Simulation summary

With PBEsol, we obtain for TiSiC2 (space group P3m1) (+1.6% biaxial strain in the (0001) plane) an energy relative to the unstrained cell of 6.045 meV/atom and a mean in-plane stress, positive in tension of 5.371 GPa.
Calculations on hexagonal Na$_3$Sb (+3% [1$\bar{1}$00] uniaxial strain, lateral dimensions fixed) with PBEsol yield an energy relative to the unstrained cell of 2.201 meV/atom and a uniaxial stress, positive in tension of 1.150 GPa.
With MACE-MPA-0 (machine-learned potential), we obtain for monoclinic InAl$_2$N$_3$ (space group Cm) (under biaxial strain of +2.4% in the (010) plane, other dimensions fixed) an energy relative to the unstrained cell of 16.86 meV/atom and a mean in-plane stress, positive in tension of 8.828 GPa.
Calculations on orthorhombic LuSc$_2$N$_3$ (space group Immm) (+1.6% uniaxial strain parallel to [001]) with r2SCAN yield an energy relative to the unstrained cell of 3.372 meV/atom and a uniaxial stress, positive in tension of 5.951 GPa.
Calculations on tetragonal In$_4$AlAs$_5$ (space group I$\bar{4}$m2) (-1.6% uniaxial strain parallel to [100]) with MACE-MPA-0 (machine-learned potential) yield an energy relative to the unstrained cell of 1.463 meV/atom and a uniaxial stress, positive in tension of -1.029 GPa.
Calculations on MgZn2O3 (space group P3m1) (+2.25% biaxial strain in the (0001) plane) with rigid-ion Morse (force field) yield an energy relative to the unstrained cell of 4.978 meV/atom and a mean in-plane stress, positive in tension of 2.571 GPa.
Calculations on CdHgBe3Se5 (space group Imm2) (-1.2% uniaxial strain along [100]) with MACE-MPA-0+D3(BJ) (machine-learned potential) yield an energy relative to the unstrained cell of 0.773 meV/atom and a uniaxial stress, positive in tension of -0.997 GPa.
With Stillinger-Weber (force field), we obtain for a 2D sheet of WMoSe$_4$ (under an in-plane biaxial strain of +2%) an energy relative to the unstrained cell of 10.96 meV/atom and a mean in-plane stress, positive in tension of 2.675 N/m.
With PBE, we obtain for InGaAl2N4 (space group Cm, #8) (+1.6% biaxial strain in the (001) plane) an energy relative to the unstrained cell of 5.417 meV/atom and a mean in-plane stress, positive in tension of 4.671 GPa.
With SevenNet-0 (machine-learned potential), we obtain for a sheet of HfSSe (+0.8% uniaxial strain along a shortest lattice vector) an energy relative to the unstrained cell of 0.423 meV/atom and a uniaxial stress, positive in tension of 0.418 N/m.
Calculations on tetragonal PbSnSeTe (space group P4/mmm) (+1.5% uniaxial strain parallel to [100]) with PET-MAD-S 1.6 (machine-learned potential) yield an energy relative to the unstrained cell of 0.844 meV/atom and a uniaxial stress, positive in tension of 0.570 GPa.
Calculations on monoclinic SiGe$_5$N$_8$ (space group Cc) ((001) in-plane biaxial strain of -0.8%) with r2SCAN yield an energy relative to the unstrained cell of 1.882 meV/atom and a mean in-plane stress, positive in tension of -3.174 GPa.